DFT results

compound; space group; case; theory; remark; result
4H-SiC; -; vacancy-assisted diffusion of substitutional S on Si sites, doubly negative; r²SCAN; this method missed its lab check; activation energy for migration in the (0 0 1) plane 4.53 eV
BN; F-43m; S migration by the interstitial mechanism, zinc-blende, charge 0; r²SCAN; -; barrier to long-range migration in three dimensions 4.78 eV
BAs; -; Ti migration by the interstitial mechanism, zinc-blende, charge 0, unpaired electrons: 2; CCSD(T) embedded in RPA+; "HSE06's own value at that k-point differs by 0.38 eV from that with the cell's usual sampling, so the defect's levels disperse or its state differs; The region's orbitals weren't clearly set apart from the rest in both structures, so the two regions may not be alike; The program warned of embedding_orbital_count_uncertain; this method missed its lab check"; E_mig for diffusion in three dimensions 3.03 eV
diamond-cubic Si; -; vacancy-assisted diffusion of substitutional Al on Si sites, net charge 0, unpaired electrons: 1; HSE; this method missed its lab check; E_mig for diffusion in three dimensions 1.64 eV
diamond-cubic C; -; Na hopping between interstitial positions, singly positive; HSE; -; E_mig for diffusion in three dimensions 2.10 eV
GaAs; -; Ti migration by the vacancy mechanism, zinc-blende, on Ga's site, paired with a vacancy of Ga, charge -2; r²SCAN; this method missed its lab check; E_mig for diffusion in three dimensions 1.85 eV
wurtzite GaN; -; Mo hopping between interstitial positions, doubly positive, unpaired electrons: 2; RPA+ on r2SCAN's orbitals; "r2SCAN's gap at that k-point is only 0.47 eV in one structure, and the RPA is unsure at small gaps; this method missed its lab check"; activation energy for migration in the (0 0 1) plane 1.60 eV
monoclinic ZrO₂; -; vacancy-assisted diffusion of substitutional Sc on Zr sites, net charge -5; HSE; The guest and the vacancy have formal charges of one sign, so they may repel, and be kept together only by the definition; "migration energy along [0 0 1] 2.39 eV; peak energy of the highest guest-atom jump 2.39 eV"
monoclinic Pr(HF)(BF₄)₂F; P2₁/m; H hopping between interstitial positions, ion charge: 1, path: the easiest; r2SCAN on a learned potential's paths; -; migration energy ΔEm 0.20 eV
diamond-cubic Ge; -; Sn hopping between interstitial positions, doubly positive; r²SCAN; -; E_mig for diffusion in three dimensions 1.29 eV
Al2O3; -; Mo migration by the interstitial mechanism, θ-phase, charge +2, unpaired electrons: 2; r²SCAN; this method missed its lab check; migration energy along the [0 1 0] direction 0.83 eV
wurtzite ZnO; -; vanadium hopping between interstitial positions, doubly positive, unpaired electrons: 3; RPA+ on r2SCAN's orbitals; "In r2SCAN a form with the displaced host atom further from the guest, or the host further rearranged, lies up to 0.2 eV below the lowest compact form; At the lowest form or the saddle a carrier is only weakly bound, and spreads over much of the supercell; r2SCAN's gap at that k-point is only 0.20 eV in one structure, and the RPA is unsure at small gaps; r2SCAN's own value at that k-point differs by 0.65 eV from that with the cell's usual sampling, so the defect's levels disperse or its state differs; this method missed its lab check"; activation energy for migration in the (0 0 1) plane 0.82 eV